Calculated properties

crystal; space group; theory; result
W2Re3O2N8H5; P1; r²SCAN+rVV10; "density 9.77 g/cm³; energy above competing phases 4 meV/atom; cohesive energy 5.47 eV/atom"
(5 1 0)-oriented Hf3O8Sn2 surface; P2_1/c, no. 14; r2SCAN meta-GGA; surface energy 1.1 J/m2